Crystal; Space group; System; Method; Remark; Result
Fe-Co-Cu compound Fe2CoCu; P2/m; -; LDA (VWN); -; "density of states within about 0.2 eV of the Fermi level 0.958 states/eV per atom; mean Fermi velocity 2.679 10⁵ m/s; spin polarisation near the Fermi level -48.89 %; largest spin moment on one atom 2.467 μB"
Rh-Ni-Al compound RhNiAl2; P4/mmm; at 1.5 GPa; PBEsol; -; "density of states within about 0.2 eV of the Fermi level 0.422 states/eV per atom; mean Fermi velocity 4.749 10⁵ m/s"
NbSbBr; P3m1; +1% biaxial strain in the (0001) plane; vdW-DF-cx; -; "density of states within about 0.2 eV of the Fermi level 0.809 states/eV per atom; mean Fermi velocity 3.172 10⁵ m/s; energy relative to the unstrained cell 2.454 meV/atom; mean in-plane stress, positive in tension 1.382 GPa"
S; Pm-3m; at 4.5 GPa; PBEsol; -; "density of states within about 0.2 eV of the Fermi level 0.424 states/eV per atom; mean Fermi velocity 15.41 10⁵ m/s"
Mn-Fe-Pt compound MnFePt; P3m1; -; PW91; not the ground state; "density of states within about 0.2 eV of the Fermi level 1.014 states/eV per atom; mean Fermi velocity 3.021 10⁵ m/s; spin polarisation near the Fermi level 18.08 %; largest spin moment on one atom 3.072 μB"
TaNbP2; R-3m; on the lattice of TaNbAs2; PBEsol; -; density of states within about 0.2 eV of the Fermi level 0.849 states/eV per atom
BiAlSb2Te6; R3m; -; optB88-vdW; -; density of states within about 0.2 eV of the Fermi level 0.035 states/eV per atom
hexagonal close-packed Ti; -; uniaxial [0001] strain of +2.25%; PBE; -; "density of states within about 0.2 eV of the Fermi level 1.126 states/eV per atom; mean Fermi velocity 2.622 10⁵ m/s; energy relative to the unstrained cell 4.028 meV/atom; uniaxial stress, positive in tension 3.285 GPa"